Simulation summary

InMn2Rh3 (P4/mmm) by LAK (remark: doubtful) → refractive index at 589 nm 2.881
IrNb (P4/mmm, No. 123) by r²SCAN (remark: doubtful: two programs disagree under PBEsol) → refractive index at 589 nm 4.721
PbMoV2 (Ama2, No. 40) by PBEsol (remark: doubtful: two programs disagree under PBEsol) → refractive index at 589 nm 3.807, extinction coefficient at 589 nm 4.059, extinction coefficient at 193 nm 2.473
NbNiO3 (R-3c, No. 167) by PBEsol → refractive index at 589 nm 2.207, refractive index at 193 nm 1.765
γ′-Co4N by r²SCAN → refractive index at 589 nm 2.472, refractive index at 193 nm 1.844, extinction coefficient at 193 nm 1.867
AuGaS2 (I-42d) by r²SCAN (remark: doubtful: two programs disagree under PBEsol) → refractive index at 589 nm 3.191, extinction coefficient at 589 nm 0.429, extinction coefficient at 193 nm 1.705
In2AgPt3 (P4/mmm, No. 123) by r²SCAN (remark: doubtful: two programs disagree under PBEsol) → refractive index at 589 nm 2.596
PbSn2ZnTe4 (Pmm2), at 1.5 GPa by TASK (remark: doubtful) → refractive index at 589 nm 3.869
Sn8Pt3Pd (Pm-3m, No. 221) by LAK (remark: doubtful) → refractive index at 589 nm 3.817, refractive index at 193 nm 1.210
PbCdSeTe (P4/nmm, No. 129) by MS-B86bl (remark: doubtful) → refractive index at 589 nm 5.113
Ag6Si2O7 (P2/c, No. 13) by r²SCAN → refractive index at 589 nm 2.460, refractive index at 193 nm 1.886, extinction coefficient at 193 nm 0.929
GaHgIr2 (P4/mmm, No. 123) by r²SCAN (remark: doubtful: two programs disagree under PBEsol) → refractive index at 589 nm 2.853, extinction coefficient at 193 nm 1.824